Simulation summary

Compound & Space group & Case & Theory & Remark & Result \\
\hline
orthorhombic MgZnO$_2$ & Pmc2$_1$ & W$_\text{i}$, alloy with an ordered atomic arrangement & HSE & this charge state isn't settled & shortest W–O separation, defect charge +6 1.88 Å; shortest W–O separation, defect charge +5 1.88 Å; shortest W–O separation, defect charge +4 1.84 Å; shortest W–O separation, defect charge +3 1.85 Å; shortest W–O separation, defect charge +2 2.08 Å; shortest W–O separation, defect charge +1 1.77 Å \\
tetragonal zirconium silicate & I4$_1$/amd & W$_\text{Si}$ & r²SCAN & - & shortest W–O separation, defect charge +2 1.76 Å; off-center distance of the W dopant, charge state +2 0.00 Å; shortest W–O separation, defect charge +1 1.81 Å; off-center distance of the W dopant, charge state +1 0.00 Å; shortest W–O separation, defect charge 0 1.85 Å; off-center distance of the W dopant, charge state 0 0.03 Å \\
rhombohedral LAO & R$\bar{3}$c & W$_\text{La}$ & HSE & - & shortest W–O separation, defect charge +3 1.72 Å; off-center distance of the W dopant, charge state +3 0.64 Å; shortest W–O separation, defect charge +1 1.99 Å; off-center distance of the W dopant, charge state +1 0.88 Å; shortest W–O separation, defect charge 0 2.04 Å; off-center distance of the W dopant, charge state 0 0.93 Å \\